We ran DFT-PBEsol on Bi1 I1 O2 Ra1 in Cmcm and found that its transverse speed of sound in a polycrystal is 1.468 km/s and its elastic Debye temperature is 165.0 K. We ran DFT-PBEsol on SrCaY4O8 in Amm2 and found that its transverse speed of sound in a polycrystal is 3.152 km/s and its elastic Debye temperature is 434.1 K. We ran PET-OMat-S (machine-learned potential) on ordered Sc₃As₂Se₀.₅S₀.₅ in C2 and found that its transverse speed of sound in a polycrystal is 3.403 km/s and its elastic Debye temperature is 412.6 K. We ran Stillinger-Weber (force field) on ordered Cd₀.₂₅Zn₀.₁₂₅Hg₀.₆₂₅S₀.₇₅Se₀.₂₅ in P1 and found that its transverse speed of sound in a polycrystal is 1.991 km/s and its elastic Debye temperature is 226.8 K.